{"compound": "Cd2SnCuO4", "space_group": "Imm2", "method": "r2SCAN meta-GGA", "average volume per atom [Å3/atom]": 15.7}
{"compound": "Sn8AuPt3", "space_group": "R-3, #148", "system": "pressurized to 1.5 GPa", "method": "CHGNet 0.3.0 (machine-learned potential)", "average volume per atom [Å3/atom]": 23.5}
{"compound": "AlLaP2O6", "space_group": "R-3m, #166", "system": "pressurized to 10 GPa", "method": "r2SCAN meta-GGA", "average volume per atom [Å3/atom]": 10.8}
{"compound": "Al6Cu2CoRu", "space_group": "P3m1, #156", "method": "SG4", "average volume per atom [Å3/atom]": 14.4}